DFT results

Formula & Symmetry & Method & Result & lab value \\
\hline
CsLi₂Cl₃ & Pbcn & HSE06, on the structure from r2SCAN+rVV10, of the electrons alone, at long wavelengths & HSE06 birefringence 0.006; refractive index n (HSE06) 1.579 & - \\
Na₂S₂O₃ & Cm & r2SCAN+rVV10 & E_form -1.58 eV per atom & Na2S2O3 (monoclinic, P21/c): formation enthalpy = -1117 kJ/mol (298 K) \\